DFT results

We ran r²SCAN+rVV10 on the reaction Ge-H* + GeCl4 → Ge-GeCl3* + HCl on Si0.5Ge0.5(100)(2×1) at 1 ML H coverage (one H on each dimer atom) (1.22 nm² cell) (remark: one random arrangement of the alloy) and found that its length of the new Ge-Ge bond in the product is 2.43 Å.